r2SCAN on r2SCAN+rVV10 geometries gives an O atom (bonded to C, and to 2 Mo of the surface) of intact adsorbed EtCOOH on Mo(110), with half a layer of O in threefold hollows (2×1) (coverage 0.89 per nm²) a net Bader charge of the oxygen atom in the ground state of -1.27 e, a Bader charge on O in the core-hole state, including the charge of the hole of -0.79 e and a Bader electrons gained by the adsorbate upon core-hole creation (overestimates the charge transfer) of 0.58. r2SCAN+rVV10 with HSE06 band edges predicts that an As_Se center in wurtzite cadmium selenide (in the growth that favours it most, with chemical potentials relative to the elements of -0.1 eV for As and -1.26 eV for Se) (remark: the defect may not keep this charge in a larger cell; an unsure finite-size correction; not checked against measurements) has a formation energy in the +5 charge state with the Fermi level at the valence band maximum of 1.49 eV and a formation energy in the +4 charge state with the Fermi level at the valence band maximum of 1.44 eV. DFT (PBEsol) gives a Ta_C center in 4H-silicon carbide (4H polytype, quasi-cubic (k) C site, charge +1, Ta relaxed off the site) (remark: from a small supercell, whose images affect the defect strongly) a d(Ta–Si) for the 4th closest Si atom among the neighbours of Ta and of its initial site of 2.67 Å and a Ta–Si bond-stretching force constant (4th closest Si atom among the neighbours of Ta and of its original site) of 5.2 eV/Å². r2SCAN+rVV10 gives graphene-supported Ta_4 cluster (lowest form found, unreacted with the surface) (remark: this method missed its lab check) an E_b = [n E_adatom/slab − E_cluster/slab − (n − 1) E_slab]/n of 2.97 eV, a dissociation energy for loss of one atom as an isolated adatom of 4.37 eV, an E/atom above the bulk metal of 3.58 eV, an energy released per atom on forming the adsorbed cluster from free gas-phase atoms (positive if exothermic) of 4.73 eV and a dissociation energy into adsorbed 2-atom and 2-atom clusters of 6.03 eV. BEEF-vdW on rescaled rev-vdW-DF2 geometries gives I in place of one Si atom 5.6 Å below the Si-terminated ZrSi2(021) surface (axes c < a < b) (remark: the same calculation in rev-vdW-DF2 missed its lab check on pure metals) a substitutional formation energy E_f (μ_I from gaseous HI minus 1/2 H₂, μ_Si from bulk solid Si) of 3.25 eV. HSE06 hybrid DFT gives an O atom (bonded to 3 Al at 1.78 to 1.87 Å; 6.0 Å into the amorphous Al2O3 from the interface) in a stack of Al₂O₃ on the Ga-terminated GaAs(001) surface (remark: one small model of the interface) an IAO atomic charge of oxygen in the electronic ground state of -0.91 e. CCSD(T)//ωB97X-D3(BJ) predicts that dissociative attachment of a free electron to an isolated BI molecule to form B⁻ and I (remark: not checked against measurements) has a thermochemical threshold E_th(0 K) of 3.10 eV. rev-vdW-DF2 predicts that CCHC adsorbed on Si-terminated TiSi(210) (axes b < c < a) has a shortest C–Ti bond length between adsorbate and surface of 2.01 Å, a shortest C–Si bond length between adsorbate and surface of 2.00 Å, a d(C–C) in the adsorbate of 1.42 Å and a C-H bond length of the adsorbed species of 1.10 Å. r2SCAN meta-GGA gives an O atom (bonded to 1 In, 1 Ga and 2 Zn at 1.92 to 2.12 Å) in non-crystalline In–Ga–Zn oxide with [In]:[Ga]:[Zn] = 1:1:2 (defect-free, quenched sample 2) (remark: such values missed their lab check; a learned potential made the glass) a ¹⁷O quadrupole coupling constant (C_Q) of -2.00 MHz and a quadrupolar asymmetry of 0.41. ωB97X-D3(BJ) predicts that gaseous WOCl4(SMe2)⁻ (doublet, anion of: tetrachloro(dimethyl sulfide)oxotungsten) has a ZPVE of 2.360 eV. r2SCAN+rVV10 predicts that a single Al atom adsorbed on bare Si(100) in the p(2×2) asymmetric-dimer reconstruction (remark: may depend on the cell and k-mesh) has an adatom–Si bond length (shortest) at the most stable site of 2.48 Å, an adatom z coordinate at its ground-state site, with the clean surface's topmost atom at z = 0 of 1.10 Å, a Bader charge q in the most favorable site of 1.06 e and an unsigned Hirshfeld spin moment of the adatom in its ground-state adsorption site of 0.00 μB. r2SCAN meta-GGA gives antipolar orthorhombic (Pbca) HfO2 with Ba on 3.12% of the cation sites and compensating vacancies on 1.56% of the O sites (stress-free, one quasi-random Hf31BaO63 cell) (remark: not checked against measurements) a smallest of the three pseudocubic lattice parameters of 5.012 Å, an intermediate pseudocubic lattice parameter of 5.096 Å and a long-axis lattice parameter of the pseudocubic cell of 5.256 Å. ωB97X-D3(BJ) gives the pre-reactive complex for the silylation reaction AlCl₃ + Si₂H₆ → Al(SiH₃)Cl₂ + SiH₃Cl in the gas phase (singlet) a ΔS with respect to the free reactants at 298 K and 1 bar of -140.3 J/(mol K), an Al···H separation in the additional bonding contact between the reactants of 1.85 Å, an Al-H MBO (additional reactant–reactant bond) of 0.27 and a Hirshfeld group charge Q of the atoms originating from the first reactant of -0.14 e. r2SCAN+rVV10 gives antipolar orthorhombic (Pbca) HfO2 with Ca on 3.12% of the cation sites and compensating vacancies on 1.56% of the O sites (clamped to the polar phase's (111) plane at -1% biaxial strain, in its own lowest orientation, one quasi-random Hf31CaO63 cell) an effective coordination number of calcium of 5.9, an average bond length of Ca of 2.289 Å, an effective coordination number of hafnium of 6.7, an average bond length of Hf of 2.125 Å, an effective coordination number of oxygen of 3.4 and an average bond length of O of 2.126 Å. ωB97M-V/SMD//B3LYP-D4 gives the aqueous cleavage of the Si-O bond of Si(OH)3-OAl(OH)3⁻ (a cluster model of a silicate of Al) by H3PO4 (3 further explicit waters, etchant at 1 mol/L, associative path) (remark: this method missed its lab check; the metal has fewer neighbors than in many solids, so may react far more easily than its film; the metal may hold too few waters; forms with a further bridge, which can be much lower, were left out) a gas-phase electronic contribution to the activation free energy at 25 °C of 92.9 kJ/mol, a continuum solvation contribution to the Gibbs energy of activation at 25 °C of -24.5 kJ/mol, a ΔZPVE term in ΔG‡ (25 °C) of 0.8 kJ/mol, a thermal enthalpy contribution to ΔG‡ at 25 °C of -1.2 kJ/mol and a −TΔS‡ at 25 °C of 3.6 kJ/mol. r2SCAN on r2SCAN+rVV10 geometries gives a substrate-free Hf₀.₅Zr₀.₅O₂ film with a thickness of 5 cation layers, cut parallel to the (111) plane of the polar Pca21 crystal (polar axis c, Hf and Zr in alternate planes, at +3% biaxial strain, with 1 × (OH⁻ added on the positive face and H⁺ added on the negative face) per 48 Å² cell) (remark: not checked against measurements; sensitive to the arrangement of H) a vacuum-level shift on going from the negatively to the positively polarised face of 0.94 eV.